Simulation summary

Compound & Space group & System & Method & Remark & Result \\
\hline
UIn3 & Pm-3m & Ga substituting for In, 1 in 24 & hybrid DFT (HSE06) & - & average DOS within approximately ±0.4 eV of the Fermi level 0.331 states/eV per atom; total magnetic moment per cell 0.000 μB \\
Ti3C2N & Immm & (010) surface, 8.5 Å film & r2SCAN-L & - & average DOS within approximately ±0.2 eV of the Fermi level 0.222 states/eV per atom \\
ZrPdSb & Pnma & neutral Pd-on-Zr antisite, 24-atom cell & hybrid DFT (HSE06) & - & average DOS within approximately ±0.4 eV of the Fermi level 0.343 states/eV per atom \\
Ta5WMo4 & P4/mmm & (110) surface, 9.0 Å film & DFT (r2SCAN) & doubtful & average DOS within approximately ±0.2 eV of the Fermi level 0.703 states/eV per atom \\